Simulation summary

With RPBE//rev-vdW-DF2, we obtain for the reaction cyclo[C(CHCH2)CCHCHCH]* → cyclo[C(CHCH2)CCCHCH]* + H* on Ru(10-15) an activation barrier from the adsorbed reactant of 0.58 eV.
Calculations on SiF$_{2}$CH$_{3}$(ads) → CH$_{3}$(ads) + SiF$_{2}$(ads) on W(110) with rev-vdW-DF2 (remark: this method missed its lab check) yield an activation barrier from the adsorbed reactant of 0.61 eV.
With rev-vdW-DF2, we obtain for the reaction CH3O* → CH3* + O* on Co(0001) (remark: this method missed its lab check) an activation barrier from the adsorbed reactant of 1.36 eV.
With optB88-vdW//rev-vdW-DF2, we obtain for the reaction CCO* → C2* + O* on Cu(111) (remark: the same calculation in rev-vdW-DF2 missed its lab check) an activation barrier from the adsorbed reactant of 3.09 eV.
With optB88-vdW//rev-vdW-DF2, we obtain for the reaction SiBr2N(CH3)2* → N(CH3)2* + SiBr2* on Si-terminated NbSi2(10-12) (remark: the same calculation in rev-vdW-DF2 missed its lab check) an activation barrier from the adsorbed reactant of 0.51 eV.
Calculations on the splitting of C$_{2}$H$_{5}$* into CH$_{3}$* and CH$_{2}$* on the Al$_{3}$Ti(110) surface with aluminum as the outermost layer with RPBE//rev-vdW-DF2 yield an activation barrier from the adsorbed reactant of 1.90 eV.
Calculations on C$_{2}$H$_{2}$(ads) → 2 CH(ads) on NiSi$_{2}$(111) with Si termination with r2SCAN+rVV10//rev-vdW-DF2 (remark: the same calculation in rev-vdW-DF2 missed its lab check; a much lower path may exist) yield an activation barrier from the adsorbed reactant of 2.37 eV and an energy of the transition state relative to the gas-phase reactant of 0.25 eV.
Calculations on surface decomposition of AlHCl* to AlH* + Cl* on the Al termination of RuAl(100) with r2SCAN+rVV10//rev-vdW-DF2 (remark: the same calculation in rev-vdW-DF2 missed its lab check) yield an activation barrier from the adsorbed reactant of 0.60 eV.
Calculations on the reaction SiF2N(CH3)2* → SiFN(CH3)2* + F* on Si-terminated PtSi(011) (axes b < a < c) with rev-vdW-DF2 (remark: this method missed its lab check) yield an activation barrier from the adsorbed reactant of 0.95 eV.
With optB88-vdW//rev-vdW-DF2, we obtain for SiI$_{3}$CH$_{3}$* → CH$_{3}$* + SiI$_{3}$* on Si-terminated tetragonal WSi$_{2}$(112) (remark: the same calculation in rev-vdW-DF2 missed its lab check; only an estimate, as no saddle converged) an activation barrier from the adsorbed reactant of 1.34 eV and an energy of the transition state relative to the gas-phase reactant of 0.46 eV.
Calculations on the splitting of CH$_{2}$OH* into CH$_{2}$* and OH* on the Al$_{3}$Ta(110) surface with aluminum as the outermost layer with optB88-vdW//rev-vdW-DF2 (remark: the same calculation in rev-vdW-DF2 missed its lab check) yield an activation barrier from the adsorbed reactant of 0.66 eV.
With RPBE//rev-vdW-DF2, we obtain for the reaction Sc(C2H4)Cl2* → ScCl2* + C2H4* on Al/Sc-terminated Al3Sc(111) an activation barrier from the adsorbed reactant of 0.22 eV.
Calculations on MoOF$_{2}$* → MoF$_{2}$* + O* on Mo(321) with r2SCAN+rVV10//rev-vdW-DF2 (remark: the same calculation in rev-vdW-DF2 missed its lab check) yield an activation barrier from the adsorbed reactant of 0.54 eV.
Calculations on the reaction tmm* → CH2C(CH)CH2* + H* on N-terminated ε-TaN(10-11) (tmm: trimethylenemethane) with optB88-vdW//rev-vdW-DF2 (remark: the same calculation in rev-vdW-DF2 missed its lab check) yield an activation barrier from the adsorbed reactant of 0.97 eV.
Calculations on scission of chemisorbed CH$_{2}$CHC into adsorbed CHCHC and adsorbed H on CsCl-type RuSi(110) with Ru/Si termination with RPBE//rev-vdW-DF2 yield an activation barrier from the adsorbed reactant of 1.44 eV.
Calculations on the reaction C2H4* → 2 CH2* on Si-terminated C54-TiSi2(111) with rev-vdW-DF2 (remark: this method missed its lab check) yield an activation barrier from the adsorbed reactant of 1.25 eV and an energy of the transition state relative to the gas-phase reactant of 0.40 eV.
With optB88-vdW//rev-vdW-DF2, we obtain for CH$_{3}$CHC* → CH$_{2}$CHC* + H* on the Al-terminated θ-CuAl$_{2}$(001) surface (remark: the same calculation in rev-vdW-DF2 missed its lab check) an activation barrier from the adsorbed reactant of 0.97 eV.
Calculations on the reaction Mo((CH3)3CN)(NH2)* → Mo((CH3)3CNH)(NH)* on Mo/N-terminated β-Mo2N(001) with optB88-vdW//rev-vdW-DF2 (remark: the same calculation in rev-vdW-DF2 missed its lab check; the program warned about an electronic state; a much lower path may exist) yield an activation barrier from the adsorbed reactant of 2.66 eV.
With r2SCAN+rVV10//rev-vdW-DF2, we obtain for the surface reaction CHCCHCHCHC(a) → CHCCH(a) + CHCHC(a) over Si-terminated IrSi(011) (axes b < a < c) (remark: the same calculation in rev-vdW-DF2 missed its lab check) an activation barrier from the adsorbed reactant of 1.60 eV.
Calculations on the reaction SiHBr2* → SiBr2* + H* on Si-terminated ZrSi2(021) (axes c < a < b) with r2SCAN+rVV10//rev-vdW-DF2 (remark: the same calculation in rev-vdW-DF2 missed its lab check) yield an activation barrier from the adsorbed reactant of 0.40 eV.
Calculations on the reaction Ti(NH3)Cp2* → Ti(NH3)(Cp)* + (Cp)* on N/Ti-terminated TiN(100) with RPBE//rev-vdW-DF2 (remark: DFT didn't follow the whole path) yield an activation barrier from the adsorbed reactant of 0.24 eV.
With RPBE//rev-vdW-DF2, we obtain for the reaction Ir(acac)(CO)2* → Ir(CO)2* + acac* on Ir(111) precovered with 7.4 Si per nm² (1.61 nm² cell, acac: acetylacetonate) an activation barrier from the adsorbed reactant of 0.21 eV, an energy of the transition state relative to the gas-phase reactant of -0.19 eV and an energy of the transition state less that on the clean surface, both relative to the gas of -0.69 eV.
With optB88-vdW//rev-vdW-DF2, we obtain for the reaction cyclo[CH(SiI3)CHCHCHCH]* → cyclo[CH(SiI2)CHCHCHCH]* + I* on Si-terminated TiSi(210) (axes b < c < a) (remark: the same calculation in rev-vdW-DF2 missed its lab check; the saddle is mainly another motion than the bond's breaking) an activation barrier from the adsorbed reactant of 0.05 eV and an energy of the transition state relative to the gas-phase reactant of -2.20 eV.
With RPBE//rev-vdW-DF2, we obtain for the reaction Al(hfac)(CH3)* → Al(hfac)* + CH3* on Rh(211) (hfac: hexafluoroacetylacetonate) an activation barrier from the adsorbed reactant of 0.05 eV.